{"formula": "FeCo3", "sg": "Fm-3m", "case": "(110) surface", "xc": "RPBE", "remark": "on (110), nearest to Co", "dissociative adsorption barrier of gas-phase H₂ (RPBE) [eV]": 0.10}
{"formula": "tetragonal Al2 Si1 Zr1", "sg": "I4̄m2", "case": "(112)-oriented surface", "xc": "RPBE", "remark": "on (112), with the saddle 0.01 eV below the gas", "dissociative adsorption barrier of gas-phase H₂ (RPBE) [eV]": 0.00}
{"formula": "MgHf4N5", "sg": "I4/m", "case": "(001) surface", "xc": "RPBE", "remark": "on (001), next to Hf and N", "dissociative adsorption barrier of gas-phase H₂ (RPBE) [eV]": 0.75, "RPBE transition-state energy for H₂ dissociation [eV]": 0.75, "RPBE energy of H₂ fragments coadsorbed on neighboring sites [eV]": 0.56}
{"formula": "orthorhombic Bi1 Na2", "sg": "Immm", "case": "(110)-oriented surface", "xc": "RPBE", "remark": "on (110), next to Bi and Na", "dissociative adsorption barrier of gas-phase H₂ (RPBE) [eV]": 1.45, "RPBE transition-state energy for H₂ dissociation [eV]": 1.45, "RPBE energy of H₂ fragments coadsorbed on neighboring sites [eV]": 1.14}